an optimally tuned hybrid with spin-orbit coupling predicts that GeO8Ti3 (space group Cmmm) has a calculated Eg of 3.24 eV.

DD-r2SCANH with spin-orbit coupling predicts that In2O3 (space group Pbcn) has a calculated Eg of 3.29 eV. As measured, In2O3 (cubic, Ia-3) has a band gap of 2.8 eV.

r²SCAN predicts that BiCa2Pd2(331) (space group Fdd2) has a γ_surf of 0.73 J/m².

r²SCAN gives CaPt3 (space group Pm-3m) a volume of 16.8 A^3/atom.

HSE06 gives LaNbO6Sr2 (space group P21/c) an ω_max(Γ) in HSE06 without LO-TO splitting of 762 1/cm, an IR intensity of the strongest mode (HSE06) of 1346 km/mol per formula unit, a HSE06 total integrated infrared absorption intensity per unit volume of 84.63 km/mol per Å³ and a strongest IR line intensity normalized to the sum of all IR intensities, calculated with HSE06 of 11 %.

r2SCANh predicts that ordered Zr0.75Ti0.25GeO3 (space group Pm) has a formation energy per atom of -2.56 eV per atom.

r²SCAN gives the (10-1) surface of Zr5N6 (space group C2/m) a work function φ of 2.59 eV.

r²SCAN gives Ge2N2Sr3 (space group P21/m) a difference in reflectivity between polarization directions at a wavelength of 633 nm of 7 points, an imaginary part of the interband dielectric function averaged over 800–2500 nm of 1.0, a mean absorption cross section per unit volume of a small sphere in water at wavelengths from 700 to 1350 nm of 7.2 μm² per μm³ and a mean absorption cross section per unit volume of a small sphere in water at wavelengths from 400 to 700 nm of 10.3 μm² per μm³.